Relaxed structures from a DFT study of the reaction P=O + HCl → P(Cl)-OH of one molecule with one P=O bond in phosphosilicate glass with one P to eight Si (modelled as Si32P4O74)

They can include metastable forms, forms that only their symmetry keeps from distorting, and reference structures, such as a clean host or a free molecule. Many lattices were held, and may come from another functional. Learned potentials proposed many of the starting structures, and made any amorphous part.

A cell of the film with the gas or its products, at a minimum along the reaction's path (1 Cl, 1 H, 74 O, 4 P and 32 Si atoms), relaxed in r2SCAN+rVV10:
112
Lattice="11.5251 -0.2075 0.1174 -0.204 11.3472 0.2688 0.1155 0.2684 11.8634" pbc="T T T"
O 8.991 0.116 0.216
Si 1.653 0.311 0.214
O 1.092 5.914 0.309
Si 7.222 7.081 0.404
P 7.626 0.75 0.693
O 9.736 3.141 0.772
O 2.042 1.531 1.211
Si 3.126 2.741 1.217
O 7.915 5.863 1.2
O 1.676 10.23 1.209
O 7.337 8.404 1.356
O 6.556 10.902 1.451
O 2.466 4.132 1.713
Si 1.929 5.643 1.656
O 3.143 6.721 1.716
O 4.838 8.869 1.84
O 8.034 1.509 2.022
H 9.791 9.362 1.97
Si 6.336 9.43 2.128
Si 9.174 2.68 2.197
O 4.295 2.414 2.303
O 0.226 8.372 2.5
Si 3.812 7.882 2.622
Si 1.349 9.535 2.622
Si 8.434 5.58 2.698
O 8.552 3.973 2.92
O 0.887 5.836 2.863
O 9.845 6.326 2.856
Cl 9.451 9.978 3.048
O 10.363 2.073 3.095
O 2.661 8.83 3.239
Si 11.319 6.763 3.32
O 0.944 10.732 3.621
O 6.486 9.631 3.724
Si 4.682 2.777 3.828
O 7.345 6.05 3.813
O 5.444 4.196 3.916
O 4.556 7.17 3.857
O 5.692 1.685 4.444
O 0.909 2.878 4.463
Si 10.933 2.029 4.6
O 3.328 2.722 4.752
Si 6.488 5.071 4.8
O 11.317 6.878 4.913
O 11.086 0.491 5.097
Si 0.529 10.916 5.153
Si 6.536 9.612 5.341
P 2.059 3.327 5.438
Si 4.711 7.222 5.459
O 9.986 2.916 5.559
O 7.552 4.193 5.627
O 2.122 4.756 5.673
O 8.037 9.201 5.778
O 0.104 9.504 5.789
Si 6.261 1.228 5.89
O 5.594 5.927 5.854
O 5.501 8.531 5.92
O 1.796 11.418 6.037
O 3.232 7.372 6.113
O 6.092 10.973 6.08
O 7.79 1.689 6.174
Si 11.357 7.744 6.24
Si 8.556 3.111 6.288
O 1.824 2.457 6.742
O 9.905 7.692 6.939
O 5.323 1.895 7.039
O 0.986 7.327 7.08
Si 8.823 8.885 7.145
Si 1.832 0.869 7.165
P 2.485 7.182 7.463
O 9.547 10.263 7.604
O 8.848 3.598 7.802
O 0.444 0.416 7.882
O 3.014 0.527 8.172
O 2.877 6.012 8.226
O 7.827 8.426 8.311
O 2.778 8.523 8.264
Si 5.243 2.45 8.573
O 7.672 5.812 8.667
Si 10.64 10.502 8.75
O 3.887 3.293 8.898
O 6.493 3.403 8.861
Si 7.867 4.23 8.938
O 11.235 8.993 9.081
Si 7.344 7.264 9.294
O 5.736 7.407 9.439
Si 3.754 0.31 9.6
O 5.124 1.154 9.55
O 0.624 7.081 9.839
Si 2.993 8.841 9.855
O 3.965 10.101 10.003
O 9.947 11.011 10.094
O 1.999 4.627 10.249
Si 3.53 4.108 10.251
P 0.186 8.522 10.304
O 10.289 2.169 10.422
O 8.511 4.109 10.404
O 4.617 5.261 10.492
O 1.555 9.265 10.515
O 10.993 4.714 10.694
Si 0.866 5.676 10.691
Si 4.898 6.809 10.688
O 3.503 7.611 10.737
O 2.702 0.677 10.763
O 7.983 7.481 10.782
Si 10.337 0.684 11.042
Si 9.891 3.609 11.036
O 10.8 8.404 11.55
O 7.105 1.868 11.567
O 3.753 3.161 11.562
O 0.202 0.675 11.696
O 5.765 7.009 12.041

A cell of the film after the reaction (1 Cl, 1 H, 74 O, 4 P and 32 Si atoms), relaxed in r2SCAN+rVV10:
112
Lattice="11.5251 -0.2075 0.1174 -0.204 11.3472 0.2688 0.1155 0.2684 11.8634" pbc="T T T"
O 9.003 0.081 0.333
Si 1.63 0.421 0.319
O 5.572 6.83 0.263
O 1.07 5.835 0.372
Si 7.138 7.167 0.465
P 7.658 0.802 0.748
O 9.784 3.175 0.818
O 7.896 5.97 1.227
O 2.055 1.637 1.309
Si 3.177 2.813 1.348
O 1.604 10.328 1.311
O 7.301 8.51 1.37
O 6.506 11.007 1.478
Si 1.928 5.708 1.724
O 2.549 4.227 1.839
O 3.085 6.852 1.755
O 4.808 8.991 1.963
O 8.068 1.55 2.083
Si 9.195 2.742 2.243
Si 6.321 9.534 2.164
O 4.316 2.445 2.447
Si 8.419 5.65 2.722
Si 3.755 7.986 2.692
O 0.114 8.518 2.725
Si 1.278 9.647 2.734
O 8.532 4.041 2.92
O 0.882 5.957 2.918
O 9.834 6.382 2.895
O 10.364 2.156 3.181
O 2.603 8.931 3.317
Si 11.284 6.834 3.425
O 6.666 9.737 3.724
O 0.859 10.861 3.707
O 7.327 6.124 3.829
O 4.498 7.227 3.9
Si 4.709 2.832 3.962
O 5.448 4.263 4.03
O 0.942 2.861 4.549
O 5.741 1.757 4.568
Si 10.932 2.097 4.689
O 3.363 2.765 4.893
Si 6.503 5.169 4.865
O 11.252 6.866 5.021
O 11.01 0.554 5.198
Si 6.648 9.676 5.344
Si 0.464 10.986 5.255
P 2.068 3.372 5.527
Si 4.718 7.329 5.493
O 10.031 3.049 5.633
O 7.596 4.318 5.683
O 2.093 4.81 5.701
O 8.117 9.18 5.793
O 0.064 9.536 5.826
O 1.938 0.132 5.869
O 5.629 6.058 5.905
O 5.519 8.662 5.858
Si 6.357 1.278 5.985
O 6.281 11.037 6.114
O 3.265 7.487 6.191
O 7.855 1.821 6.268
Si 11.351 7.771 6.324
Si 8.602 3.251 6.365
O 1.844 2.533 6.851
O 9.914 7.721 7.046
O 1.011 7.357 7.123
O 5.398 1.827 7.174
Si 8.821 8.897 7.216
Si 1.798 0.942 7.264
P 2.511 7.21 7.526
O 9.484 10.293 7.723
O 0.363 0.559 7.93
O 8.878 3.76 7.872
O 2.923 5.999 8.213
O 2.956 0.546 8.283
O 7.73 8.419 8.296
O 2.766 8.515 8.379
Si 5.335 2.349 8.716
O 7.455 5.814 8.768
Si 10.647 10.559 8.801
O 4.017 3.247 9.035
O 6.617 3.26 9.016
Si 7.866 4.273 9.041
O 11.371 9.105 9.007
Si 7.194 7.308 9.303
O 5.612 7.534 9.511
Si 3.689 0.288 9.711
O 5.121 1.037 9.658
O 0.898 6.996 9.861
O 10.197 7.242 9.863
Si 2.814 8.794 9.999
P -0.007 8.301 10.121
O 3.778 10.066 10.188
O 10.001 10.975 10.207
O 2.145 4.575 10.339
Si 3.675 4.086 10.37
H 9.427 7.428 10.439
O 10.145 2.149 10.453
O 8.585 4.27 10.479
O 4.724 5.289 10.542
O 1.353 9.148 10.603
O 11.136 4.587 10.689
Si 0.979 5.596 10.723
Si 4.834 6.859 10.764
O 7.847 7.563 10.808
O 2.672 0.773 10.866
O 3.405 7.567 10.853
Si 10.318 0.698 11.124
Si 9.925 3.625 11.074
O 7.222 1.947 11.593
O 3.897 3.205 11.724
O 0.186 0.843 11.798
Cl 10.685 8.607 12.057
